Computed values

* SnSi11 in Cm, -0.75% uniaxial deformation along [001]: PBE (remark: doubtful) electron effective mass 0.28 electron masses
* Sn2SSe3, sheet: r²SCAN (remark: doubtful) electron effective mass 0.33 electron masses
* W2Se3Te in P3m1, -2% uniaxial strain along [11-20]: rev-vdW-DF2 (remark: doubtful) electron effective mass 0.46 electron masses
* ordered Hf0.5Zr0.5S2, two-dimensional crystal, in-plane ε_xx = ε_yy = -1%: PBEsol (remark: doubtful) electron effective mass 0.42 electron masses
* MoWCa2O8 in C2, -3.6% uniaxial deformation along [010]: PBE (remark: doubtful) electron effective mass 4.32 electron masses
* Mo2Nb2O11 in R-3m, at the lattice parameters of V2Mo2O11: PBE+D3(BJ) electron effective mass 0.63 electron masses
* Sr2AlTaO6 in P4/mmm, +2.4% shear strain between [001] and [100]: PBE (remark: doubtful) electron effective mass 0.42 electron masses
* SnGeSi2O8 in C2, uniaxial ε_[100] = +1.6%, ε_⊥ = 0: r²SCAN electron effective mass 0.60 electron masses